Q: What does r²SCAN+SOC give for orthorhombic Al4MnY in No. 51?
A: The magnetic anisotropy constant is 0.0022 MJ/m³ and the magnetic anisotropy energy is 0.0014 meV per magnetic atom.

Q: What does r²SCAN+SOC give for hexagonal CoMnSi in No. 189?
A: The magnetic anisotropy constant is -0.14 MJ/m³ and the magnetic anisotropy energy is -0.015 meV per magnetic atom.

Task: estimate the r²SCAN+SOC result for tetragonal NiBaSe2 in No. 129.
Answer: magnetic anisotropy constant 0.12 MJ/m³ and magnetic anisotropy energy 0.076 meV per magnetic atom

Q: What does r²SCAN+SOC give for monoclinic Cr2Zr2Ge2C in No. 12?
A: The magnetic anisotropy constant is 0.046 MJ/m³ and the magnetic anisotropy energy is 0.015 meV per magnetic atom.

Q: What does r²SCAN+SOC give for Fe6Ni5Cu in Cmmm?
A: The magnetic anisotropy constant is 0.45 MJ/m³, the magnetic anisotropy energy is 0.034 meV per magnetic atom, the magnetic anisotropy field is 0.63 T, the magnetic hardness parameter is 0.42 and the bound on the energy product is 581 kJ/m³.

Q: What does r²SCAN+SOC give for CrRuIr4 in C2/m?
A: The magnetic anisotropy constant is 4.96 MJ/m³ and the magnetic anisotropy energy is 2.6 meV per magnetic atom.

Task: estimate the r²SCAN+SOC result for Ti6Co5Ga in Immm.
Answer: magnetic anisotropy constant 0.0040 MJ/m³ and magnetic anisotropy energy 0.0008 meV per magnetic atom

Task: estimate the r²SCAN+SOC result for AgMnTaS4 in Imma.
Answer: magnetic anisotropy constant 0.12 MJ/m³ and magnetic anisotropy energy 0.11 meV per magnetic atom

Task: estimate the r²SCAN+SOC result for orthorhombic In4CoMg in No. 51.
Answer: magnetic anisotropy constant 0.033 MJ/m³ and magnetic anisotropy energy 0.026 meV per magnetic atom

Task: estimate the r²SCAN+SOC result for tetragonal Al2CuPt2CrTi2 in No. 115.
Answer: magnetic anisotropy constant 0.11 MJ/m³ and magnetic anisotropy energy 0.077 meV per magnetic atom

Task: estimate the r²SCAN+SOC result for monoclinic Ti5TlSe8 in No. 12.
Answer: magnetic anisotropy constant 0.20 MJ/m³ and magnetic anisotropy energy 0.075 meV per magnetic atom

Q: What does r²SCAN+SOC give for Mo4Cr5 in I4/mmm?
A: The magnetic anisotropy constant is -0.31 MJ/m³ and the magnetic anisotropy energy is -0.049 meV per magnetic atom.

Task: estimate the r²SCAN+SOC result for MnRh3Al2 in P4/mmm.
Answer: magnetic anisotropy constant -0.28 MJ/m³ and magnetic anisotropy energy -0.14 meV per magnetic atom

Q: What does r²SCAN+SOC give for rhombohedral VKRb2I6 in No. 148?
A: The magnetic anisotropy constant is -0.18 MJ/m³ and the magnetic anisotropy energy is -0.47 meV per magnetic atom.

Q: What does r²SCAN+SOC give for tetragonal Bi2Pd9Cr in No. 123?
A: The magnetic anisotropy constant is -1.21 MJ/m³ and the magnetic anisotropy energy is -1.5 meV per magnetic atom.

Task: estimate the r²SCAN+SOC result for orthorhombic RhCrAs2 in No. 31.
Answer: magnetic anisotropy constant 0.25 MJ/m³, magnetic anisotropy energy 0.10 meV per magnetic atom, magnetic anisotropy field 1.3 T, magnetic hardness parameter 1.18 and bound on the energy product 45 kJ/m³

Task: estimate the r²SCAN+SOC result for rhombohedral PtNi8LaCa2 in No. 166.
Answer: magnetic anisotropy constant 0.14 MJ/m³ and magnetic anisotropy energy 0.020 meV per magnetic atom

Q: What does r²SCAN+SOC give for tetragonal Ni15Mn4Ta in No. 123?
A: The magnetic anisotropy constant is -0.20 MJ/m³ and the magnetic anisotropy energy is -0.020 meV per magnetic atom.

Task: estimate the r²SCAN+SOC result for orthorhombic Pt2Ni3 in No. 43.
Answer: magnetic anisotropy constant 0.53 MJ/m³, magnetic anisotropy energy 0.071 meV per magnetic atom, magnetic anisotropy field 2.3 T, magnetic hardness parameter 1.38 and bound on the energy product 70 kJ/m³

Q: What does r²SCAN+SOC give for CaCrO3 in C2/c?
A: The magnetic anisotropy constant is 0.25 MJ/m³ and the magnetic anisotropy energy is 0.083 meV per magnetic atom.

Task: estimate the r²SCAN+SOC result for tetragonal Sn4CuNi15 in No. 123.
Answer: magnetic anisotropy constant 0.090 MJ/m³ and magnetic anisotropy energy 0.028 meV per magnetic atom

Task: estimate the r²SCAN+SOC result for tetragonal MnZn2MgO4 in No. 121.
Answer: magnetic anisotropy constant 0.0011 MJ/m³ and magnetic anisotropy energy 0.0006 meV per magnetic atom

Q: What does r²SCAN+SOC give for BaMnGaF7 in C2/c?
A: The magnetic anisotropy constant is 0.0093 MJ/m³ and the magnetic anisotropy energy is 0.0078 meV per magnetic atom.

Task: estimate the r²SCAN+SOC result for monoclinic Ni6CoNb in No. 12.
Answer: magnetic anisotropy constant 0.26 MJ/m³, magnetic anisotropy energy 0.049 meV per magnetic atom, magnetic anisotropy field 1.3 T, magnetic hardness parameter 1.13 and bound on the energy product 50 kJ/m³

Task: estimate the r²SCAN+SOC result for tetragonal Pt9MoSc2 in No. 123.
Answer: magnetic anisotropy constant 0.27 MJ/m³ and magnetic anisotropy energy 0.31 meV per magnetic atom

Q: What does r²SCAN+SOC give for Fe3Pt4Zn in Pmmm?
A: The magnetic anisotropy constant is 0.69 MJ/m³ and the magnetic anisotropy energy is 0.16 meV per magnetic atom.

Task: estimate the r²SCAN+SOC result for tetragonal Pd6CrSc in No. 123.
Answer: magnetic anisotropy constant 0.11 MJ/m³ and magnetic anisotropy energy 0.087 meV per magnetic atom

Q: What does r²SCAN+SOC give for tetragonal NiMnCaAs2 in No. 119?
A: The magnetic anisotropy constant is -0.070 MJ/m³ and the magnetic anisotropy energy is -0.039 meV per magnetic atom.

Q: What does r²SCAN+SOC give for hexagonal Al3CrSc2 in No. 194?
A: The magnetic anisotropy constant is 0.050 MJ/m³, the magnetic anisotropy energy is 0.033 meV per magnetic atom, the magnetic anisotropy field is 0.36 T, the magnetic hardness parameter is 0.72 and the bound on the energy product is 24 kJ/m³.

Task: estimate the r²SCAN+SOC result for tetragonal PtPdCoFe in No. 119.
Answer: magnetic anisotropy constant 8.18 MJ/m³, magnetic anisotropy energy 1.4 meV per magnetic atom, magnetic anisotropy field 16 T, magnetic hardness parameter 2.48 and bound on the energy product 333 kJ/m³

Task: estimate the r²SCAN+SOC result for hexagonal MnTi6Te2 in No. 189.
Answer: magnetic anisotropy constant -0.020 MJ/m³ and magnetic anisotropy energy -0.020 meV per magnetic atom

Task: estimate the r²SCAN+SOC result for tetragonal Ga2ZnRh4Ni in No. 123.
Answer: magnetic anisotropy constant -0.12 MJ/m³ and magnetic anisotropy energy -0.080 meV per magnetic atom